cubic LuPd₃ (space group Pm3̄m, cubic) | DFT-PBEsol (remark: doubtful) | density of states within about 0.4 eV of the Fermi level: 0.530 states/eV per atom
alpha-Sc, (101̄0) surface, 17.2 Å film | DFT-PBEsol | work function: 3.6 eV; vs lab value: Sc (hcp, P63/mmc): work function 3.5 eV
trigonal GeH (space group P3̄m1, trigonal), sheet, 1 layer | MS2 | electron effective mass: 0.08 electron masses
rhombohedral SnGeSeTe (space group R3m, rhombohedral) | DFT-HSE06 | calculated smallest direct gap: 0.345 eV
monoclinic Hf₂Sn₂Se₃S₅ (space group Cm, monoclinic) | PET-OMAD-S+D3(BJ) (machine-learned potential) | shear modulus (Hill average): 25.69 GPa | Young's modulus (Hill average): 64.48 GPa | highest zone-centre vibration of the computed cell: 322.6 cm⁻¹ | Poisson's ratio (Hill average): 0.255
trigonal GeSi₃C₃Sn (space group P3m1, trigonal), Ga at the Ge position, 1 in 4 | DFT-PBE (remark: doubtful) | density of states within about 0.4 eV of the Fermi level: 0.133 states/eV per atom
HfSn₃Se₃S₅, sheet | DFT-PBE | ionization energy: 6.2 eV
trigonal Sn₂Pt₂S₂SbSe₅ (space group P3m1, trigonal), middle pair | PBE+D3(BJ) | density of states within about 0.4 eV of the Fermi level: 0.326 states/eV per atom | interaction energy of the pair (negative for attraction): 0.901 eV
trigonal Ta₂VC₃ (space group P3̄m1, trigonal) | DFT-PBE (remark: without LO-TO splitting) | highest zone-center phonon: 659 cm⁻¹
trigonal CeOS (space group P3m1, trigonal), neutral S vacancy (site 3 of 3), 36-atom cell | DFT-PBEsol | net spin moment of the cell: 2 μB | largest spin moment on one atom: 0.411 μB
trigonal CrI₃ (space group P3₁12, trigonal), sheet, 1 layer | PBE+D3(BJ) | ionization energy: 5.7 eV
Mo₂SeS₃, sheet | DFT-PBEsol | formation energy: -0.9 eV per atom
monoclinic CoNiSi₄ (space group C2/m, monoclinic) | SevenNet-0 (machine-learned potential) | volume: 13 Å³ per atom
SnSSe (space group P1), Ga substituting for Sn (next to 5 S and 1 Se), 1 in 8 | PBE+D3(BJ) | substitution energy: 0.6 eV
rock-salt NbC, (001) surface, 4.5 Å film | DFT-PBEsol (remark: doubtful: it includes the strain energy of another functional's geometry) | surface energy: 1.9 J/m²; vs lab value: NbC (Fm-3m): mean surface energy 2.35 J/m²
tetragonal SrTiO₃ (space group I4/mcm, tetragonal) | DFT-r2SCAN (remark: doubtful) | hole mass (harmonic mean over directions): 1.425 m_e